| crystal | system | method | remark | result |
|---|---|---|---|---|
| O dangling bond (backed by one Si) near the interface of SiO2 on the polar faces of 4H-SiC | 3.3 Å into the amorphous SiO2 from interface 1, the Si face, (0001), of 4H-SiC against SiO2, total charge 0, reaction: O-H → bare O + H on a nearby anion | RPBE | one path at one site in one model; not checked against measurements | barrier for the forward reaction 2.42 eV |
| a regular O atom near the interface of amorphous Al2O3 on amorphous InGaZn4O7 | 2.2 Å into the amorphous InGaZn4O7 from interface 1, total charge +1, reaction: O-H → H on another O, sought towards the channel's middle | HISS | one path at one site in one model; not checked against measurements | barrier for the forward reaction 0.25 eV; reverse reaction barrier 1.12 eV; ΔE_rxn -0.87 eV |